Simulation summary

Task: estimate the rev-vdW-DF2 result for Hf_B defect in a freestanding h-BN monolayer.
Answer: charge state with the lowest formation energy at midgap E_F 0.00 e

Task: estimate the r²SCAN with HSE06 band edges result for P on O's site in alpha-quartz GeO2 (P3121) (with the pure elements as reservoirs) (remark: an unsure finite-size correction; not checked against measurements).
Answer: ground-state defect charge for E_F − E_V = E_g/2 3 e

Q: What does dielectric-dependent range-separated hybrid r²SCAN give for Hf on Mo's site beside O on S's site in free-standing monolayer 2H-MoS2?
A: The charge state with the lowest formation energy at midgap E_F is -1 e, the stable charge state, max. is 1 e and the lowest thermodynamically stable charge state is -2 e.

Task: estimate the r²SCAN+rVV10 result for lead atom replacing gallium in a free-standing GaSe monolayer.
Answer: charge state with the lowest formation energy at midgap E_F 0.00 e

Q: What does rev-vdW-DF2 give for Te on Se's site in free-standing monolayer WSSe (Janus 2H)?
A: The charge state with the lowest formation energy at midgap E_F is 0.00 e.

Task: estimate the r²SCAN+rVV10 result for an adsorbed Ni atom on an isolated single layer of 2D arsenic in the buckled honeycomb phase.
Answer: charge state with the lowest formation energy at midgap E_F 0.00 e

Q: What does dielectric-dependent range-separated hybrid r²SCAN give for S on Sb's site in free-standing monolayer antimonene (buckled honeycomb)?
A: The charge state with the lowest formation energy at midgap E_F is 0.00 e, the stable charge state, max. is 1 e and the lowest thermodynamically stable charge state is -1 e.

Q: What does r²SCAN+rVV10 give for Te-substitutional W in freestanding ML 2H-MoTe₂?
A: The charge state with the lowest formation energy at midgap E_F is 0.00 e.

Task: estimate the r²SCAN+rVV10 result for Si substitutional at the S site of freestanding single-layer 1T-PtS₂.
Answer: charge state with the lowest formation energy at midgap E_F 0.00 e

Task: estimate the hybrid DFT (HSE06) result for an adatom of N on free-standing monolayer WSi2N4.
Answer: charge state with the lowest formation energy at midgap E_F -1 e, stable charge state, max. 0.00 e and lowest thermodynamically stable charge state -1 e

Task: estimate the r²SCAN+rVV10 result for free-standing InSe monolayer with an Si adatom (remark: a further charge may be stable).
Answer: charge state with the lowest formation energy at midgap E_F 1 e

Task: estimate the rev-vdW-DF2 result for Co substitutional at the Zr site of freestanding single-layer 1T-ZrSe₂.
Answer: charge state with the lowest formation energy at midgap E_F -1 e

Task: estimate the hybrid DFT (HSE06) result for Al at the Sn site of monolayer SnSe in its puckered, phosphorene-type phase (free-standing) (remark: a further charge may be stable).
Answer: charge state with the lowest formation energy at midgap E_F 1 e, stable charge state, max. 1 e and lowest thermodynamically stable charge state -1 e

Task: estimate the hybrid DFT (HSE06) result for P_S in free-standing monolayer 2H-WS₂ under 2% biaxial tensile strain.
Answer: charge state with the lowest formation energy at midgap E_F -1 e, stable charge state, max. 0.00 e and lowest thermodynamically stable charge state -1 e

Task: estimate the dielectric-dependent range-separated hybrid r²SCAN result for OH on S's site in free-standing monolayer MoSSe (Janus 2H) (remark: a charge is only barely stable).
Answer: charge state with the lowest formation energy at midgap E_F 1 e, stable charge state, max. 1 e and lowest thermodynamically stable charge state -1 e

Task: estimate the r²SCAN with HSE06 band edges result for interstitial ruthenium in YAl₃N₄ (Cm) (ordered alloy, elemental reference states for all atomic chemical potentials) (remark: a lower state may be missing; the guest may have taken a host atom's site; not checked against measurements).
Answer: ground-state defect charge for E_F − E_V = E_g/2 1 e

Task: estimate the dielectric-dependent range-separated hybrid r²SCAN result for Ru on Se's site in free-standing monolayer 2H-MoSe2.
Answer: charge state with the lowest formation energy at midgap E_F 0.00 e, stable charge state, max. 1 e and lowest thermodynamically stable charge state -1 e